We ran rev-vdW-DF2 on Hf3Co4Al [R-3m] (in the unit cell of Hf3Ru4Al) and found that its net spin moment is 0.38 μ_B/atom.
We ran DFT (PBEsol) on YFeIn5 [P4/mmm] (remark: not the ground state) and found that its net spin moment is 0.11 μ_B/atom.
When Pt5Ni4Cu [P4/mmm] is calculated with DFT (PBEsol), the net spin moment is 0.38 μ_B/atom.
We ran AM05+U on DyTlSe2 [R-3m] (remark: doubtful: the run may have ended in a false, metastable or unconverged electronic or spin state) and found that its net spin moment is 1.21 μ_B/atom.